DFT results

BaPt2SbAs (P21/m) / r2SCAN meta-GGA / Sb 5p PDOS per atom integrated over occupied states 3.7 / centroid of the occupied Sb 5p PDOS (EF = 0) -3.66 eV / As 4s PDOS per atom integrated over occupied states 1.8 / centroid of the occupied As 4s PDOS (EF = 0) -11.27 eV / As 4p PDOS per atom integrated over occupied states 3.7 / centroid of the occupied As 4p PDOS (EF = 0) -3.78 eV
HfAsS (Immm) / r2SCAN meta-GGA / Hf 5d PDOS per atom integrated over occupied states 2.8 / As 4s PDOS per atom integrated over occupied states 1.6 / centroid of the occupied As 4s PDOS (EF = 0) -10.99 eV / As 4p PDOS per atom integrated over occupied states 3.6 / centroid of the occupied As 4p PDOS (EF = 0) -3.16 eV / S 3p PDOS per atom integrated over occupied states 4.6
RbMnHP3O10 (C2/c) / r2SCAN+U / P 3p PDOS per atom integrated over occupied states 1.1 / P 3p-band center vs. VBM (occupied states) -6.33 eV / O 2p PDOS per atom integrated over occupied states 5.0 / O 2p-band center vs. VBM (occupied states) -3.80 eV
Sc4Sb2O (I4/mmm) / r2SCAN meta-GGA / Sc 3d PDOS per atom integrated over occupied states 1.9 / centroid of the occupied Sc 3d PDOS (EF = 0) -2.31 eV / Sb 5s PDOS per atom integrated over occupied states 1.5 / centroid of the occupied Sb 5s PDOS (EF = 0) -10.39 eV / Sb 5p PDOS per atom integrated over occupied states 4.0 / centroid of the occupied Sb 5p PDOS (EF = 0) -3.57 eV
NaLiFeI5 (C2/c) / r2SCAN+U+rVV10 / Fe 3d PDOS per atom integrated over occupied states 6.1 / Fe 3d-band center vs. VBM (occupied states) -5.78 eV / I 5p PDOS per atom integrated over occupied states 5.5 / I 5p-band center vs. VBM (occupied states) -1.72 eV
La3Cu2Ga (Cmmm) / r2SCAN meta-GGA / Ga 4s PDOS per atom integrated over occupied states 1.2 / centroid of the occupied Ga 4s PDOS (EF = 0) -6.03 eV / Ga 4p PDOS per atom integrated over occupied states 2.0 / centroid of the occupied Ga 4p PDOS (EF = 0) -1.53 eV
Zr2AtBr5 (Amm2) / r2SCAN+rVV10 / Zr 4d PDOS per atom integrated over occupied states 2.8 / At 6p PDOS per atom integrated over occupied states 5.2 / At 6p-band center vs. VBM (occupied states) -3.40 eV / Br 4p PDOS per atom integrated over occupied states 5.3 / Br 4p-band center vs. VBM (occupied states) -4.78 eV
La2AgIn3 (P3m1) / r2SCAN meta-GGA / In 5s PDOS per atom integrated over occupied states 1.1 / centroid of the occupied In 5s PDOS (EF = 0) -5.79 eV / In 5p PDOS per atom integrated over occupied states 2.2 / centroid of the occupied In 5p PDOS (EF = 0) -2.11 eV
ScIrCuSn (F-43m) / r2SCAN meta-GGA / Sc 3d PDOS per atom integrated over occupied states 2.0 / centroid of the occupied Sc 3d PDOS (EF = 0) -2.53 eV / Ir 5d PDOS per atom integrated over occupied states 8.2 / centroid of the occupied Ir 5d PDOS (EF = 0) -2.72 eV / Cu 3d PDOS per atom integrated over occupied states 9.7 / centroid of the occupied Cu 3d PDOS (EF = 0) -3.37 eV
Ba2Ni4Ga3Si (P-4m2) / r2SCAN meta-GGA / Ba 5p PDOS per atom integrated over occupied states 5.9 / centroid of the occupied Ba 5p PDOS (EF = 0) -13.32 eV / Ni 3d PDOS per atom integrated over occupied states 8.9 / centroid of the occupied Ni 3d PDOS (EF = 0) -1.76 eV / Ga 4s PDOS per atom integrated over occupied states 1.5 / centroid of the occupied Ga 4s PDOS (EF = 0) -6.33 eV
ludwigite Ni5SnO4(BO3)2 / r2SCAN+U / B 2p PDOS per atom integrated over occupied states 1.0 / B 2p-band center vs. VBM (occupied states) -5.55 eV / O 2p PDOS per atom integrated over occupied states 5.1 / O 2p-band center vs. VBM (occupied states) -3.69 eV
Au4In2Ga (Cmcm) / r2SCAN meta-GGA / Au 5d PDOS per atom integrated over occupied states 9.6 / centroid of the occupied Au 5d PDOS (EF = 0) -4.79 eV / In 5s PDOS per atom integrated over occupied states 1.4 / centroid of the occupied In 5s PDOS (EF = 0) -5.30 eV / In 5p PDOS per atom integrated over occupied states 2.0 / centroid of the occupied In 5p PDOS (EF = 0) -3.65 eV
RbNaPbF6 (P312) / r2SCAN meta-GGA / Rb 4p PDOS per atom integrated over occupied states 6.0 / Rb 4p-band center vs. VBM (occupied states) -5.88 eV / Pb 6s PDOS per atom integrated over occupied states 0.8 / Pb 6s-band center vs. VBM (occupied states) -5.21 eV / Pb 6p PDOS per atom integrated over occupied states 0.7 / Pb 6p-band center vs. VBM (occupied states) -2.09 eV
C24H20N2O10 (P1) / r2SCAN+rVV10 / N 2p PDOS per atom integrated over occupied states 3.5 / N 2p-band center vs. VBM (occupied states) -6.75 eV
tripotassium sodium disulfate (K3Na(SO4)2) (P-3m1) / r2SCAN meta-GGA / K 3p PDOS per atom integrated over occupied states 6.0 / K 3p-band center vs. VBM (occupied states) -11.11 eV / S 3p PDOS per atom integrated over occupied states 1.2 / S 3p-band center vs. VBM (occupied states) -5.75 eV / O 2p PDOS per atom integrated over occupied states 5.0 / O 2p-band center vs. VBM (occupied states) -2.46 eV
RbMgAsO4·6H2O (Pmn21) / r2SCAN+rVV10 / As 4p PDOS per atom integrated over occupied states 1.2 / As 4p-band center vs. VBM (occupied states) -3.64 eV / O 2p PDOS per atom integrated over occupied states 5.1 / O 2p-band center vs. VBM (occupied states) -2.61 eV
AlTa(PO4)2(SO4) (Cc) / r2SCAN meta-GGA / Al 3p PDOS per atom integrated over occupied states 0.8 / Al 3p-band center vs. VBM (occupied states) -6.17 eV / Ta 5d PDOS per atom integrated over occupied states 2.4 / Ta 5d-band center vs. VBM (occupied states) -5.14 eV / P 3p PDOS per atom integrated over occupied states 1.1 / P 3p-band center vs. VBM (occupied states) -5.32 eV
Ti5NiSb3 (P63/mcm) / r2SCAN meta-GGA / Ti 3d PDOS per atom integrated over occupied states 3.1 / centroid of the occupied Ti 3d PDOS (EF = 0) -1.71 eV / Ni 3d PDOS per atom integrated over occupied states 8.8 / centroid of the occupied Ni 3d PDOS (EF = 0) -2.19 eV / Sb 5s PDOS per atom integrated over occupied states 1.5 / centroid of the occupied Sb 5s PDOS (EF = 0) -10.48 eV
La5Si2C2 (Pbam) / r2SCAN meta-GGA / C 2p PDOS per atom integrated over occupied states 3.0 / centroid of the occupied C 2p PDOS (EF = 0) -3.89 eV
Ba2Pt3ZnGa4 (P-4m2) / r2SCAN meta-GGA / Ba 5p PDOS per atom integrated over occupied states 5.9 / centroid of the occupied Ba 5p PDOS (EF = 0) -13.29 eV / Pt 5d PDOS per atom integrated over occupied states 9.1 / centroid of the occupied Pt 5d PDOS (EF = 0) -3.28 eV / Zn 3d PDOS per atom integrated over occupied states 10 / centroid of the occupied Zn 3d PDOS (EF = 0) -7.51 eV
BaPt(BO3)2 (R-3) / r2SCAN meta-GGA / O 2p PDOS per atom integrated over occupied states 5.0 / O 2p-band center vs. VBM (occupied states) -3.63 eV
NaLi2AcAs2 (P-3m1) / r2SCAN meta-GGA / Ac 6d PDOS per atom integrated over occupied states 2.0 / Ac 5f PDOS per atom integrated over occupied states 0.4 / Ac 5f-band center vs. VBM (occupied states) -2.31 eV / As 4s PDOS per atom integrated over occupied states 1.6 / As 4s-band center vs. VBM (occupied states) -9.56 eV / As 4p PDOS per atom integrated over occupied states 4.4
Ti2Fe2Co2InAl (P-4m2) / r2SCAN meta-GGA / Ti 3d PDOS per atom integrated over occupied states 3.0 / centroid of the occupied Ti 3d PDOS (EF = 0) -1.87 eV / Fe 3d PDOS per atom integrated over occupied states 6.9 / centroid of the occupied Fe 3d PDOS (EF = 0) -1.97 eV / Co 3d PDOS per atom integrated over occupied states 7.9 / centroid of the occupied Co 3d PDOS (EF = 0) -2.02 eV
CaLa3Pt3 (R-3) / r2SCAN meta-GGA / La 5d PDOS per atom integrated over occupied states 2.1 / centroid of the occupied La 5d PDOS (EF = 0) -2.43 eV / La 4f PDOS per atom integrated over occupied states 0.2 / centroid of the occupied La 4f PDOS (EF = 0) -2.66 eV / Pt 5d PDOS per atom integrated over occupied states 9.0 / centroid of the occupied Pt 5d PDOS (EF = 0) -3.48 eV
BaSrMgAsP (Cmc21) / r2SCAN+rVV10 / P 3p PDOS per atom integrated over occupied states 5.0 / P 3p-band center vs. VBM (occupied states) -1.43 eV
ThH2Po (Pmmn) / r2SCAN meta-GGA / Th 6d PDOS per atom integrated over occupied states 2.5 / Th 6d-band center vs. VBM (occupied states) -3.72 eV / Th 5f PDOS per atom integrated over occupied states 0.6 / Th 5f-band center vs. VBM (occupied states) -2.18 eV / H 1s PDOS per atom integrated over occupied states 1.1 / H 1s-band center vs. VBM (occupied states) -4.44 eV
BaIn4F12 (Im-3m) / r2SCAN meta-GGA / Ba 5p PDOS per atom integrated over occupied states 5.9 / centroid of the occupied Ba 5p PDOS (EF = 0) -14.21 eV / In 5s PDOS per atom integrated over occupied states 0.8 / centroid of the occupied In 5s PDOS (EF = 0) -5.87 eV / In 5p PDOS per atom integrated over occupied states 0.5 / centroid of the occupied In 5p PDOS (EF = 0) -7.80 eV
KCoO2 (I-42d) / r2SCAN+U / K 3p PDOS per atom integrated over occupied states 6.0 / K 3p-band center vs. VBM (occupied states) -12.83 eV / Co 3d PDOS per atom integrated over occupied states 6.8 / Co 3d-band center vs. VBM (occupied states) -4.55 eV / O 2p PDOS per atom integrated over occupied states 5.2 / O 2p-band center vs. VBM (occupied states) -2.69 eV
potassium lanthanum tetraphosphate (KLaP4O12) (P21) / r2SCAN meta-GGA / K 3p PDOS per atom integrated over occupied states 6.0 / K 3p-band center vs. VBM (occupied states) -10.75 eV / La 5d PDOS per atom integrated over occupied states 1.0 / La 5d-band center vs. VBM (occupied states) -3.49 eV / La 4f PDOS per atom integrated over occupied states 0.2 / La 4f-band center vs. VBM (occupied states) -2.22 eV
Sr5In4 (C2/m) / r2SCAN meta-GGA / In 5s PDOS per atom integrated over occupied states 1.5 / centroid of the occupied In 5s PDOS (EF = 0) -5.12 eV / In 5p PDOS per atom integrated over occupied states 3.0 / centroid of the occupied In 5p PDOS (EF = 0) -1.14 eV
YSc2ZrSb2 (I4mm) / r2SCAN meta-GGA / Y 4d PDOS per atom integrated over occupied states 2.3 / centroid of the occupied Y 4d PDOS (EF = 0) -2.07 eV / Sc 3d PDOS per atom integrated over occupied states 2.0 / centroid of the occupied Sc 3d PDOS (EF = 0) -1.35 eV / Zr 4d PDOS per atom integrated over occupied states 3.1 / centroid of the occupied Zr 4d PDOS (EF = 0) -1.61 eV
Ag2Au5Zn (I4/mmm) / r2SCAN meta-GGA / Ag 4d PDOS per atom integrated over occupied states 9.9 / centroid of the occupied Ag 4d PDOS (EF = 0) -4.60 eV / Au 5d PDOS per atom integrated over occupied states 9.8 / centroid of the occupied Au 5d PDOS (EF = 0) -4.57 eV / Zn 3d PDOS per atom integrated over occupied states 10 / centroid of the occupied Zn 3d PDOS (EF = 0) -7.79 eV